According to LAK on r2SCAN geometries, an O atom (bonded to 1 In and 3 Zn; 3.12 Å from the defect) at interstitial H (charge -1; as H on metal; nearest metals Zn at 1.6 Å, In at 1.9 Å, Zn at 2.4 Å, Zn at 3.1 Å and Zn at 3.4 Å) in non-crystalline In-Zn oxide of metal composition In:Zn = 1:3 (remark: such values missed their lab check; a learned potential made the glass; usually not the lowest form at this charge) has a ¹⁷O quadrupolar coupling constant C_Q of -3.60 MHz.